According to SevenNet-0 (machine-learned potential), LaMg2Li (Fm-3m, cubic) has a formation enthalpy of 0.0 eV/atom.
At the DFT (PBEsol) level, BeMnSe2 (I-42d, tetragonal) (remark: not the ground state) shows a formation enthalpy of -0.5 eV/atom.